How well do first-principles methods describe ThCo3 (R-3m)?

Lattice constant a: experiment: 5.03 Å (rhombohedral); 5.038 Å (PuNi3 type) | calculated: PBEsol 4.889 Å
Lattice constant c: experiment: 24.64 Å (PuNi3 type) | calculated: PBEsol 24.49 Å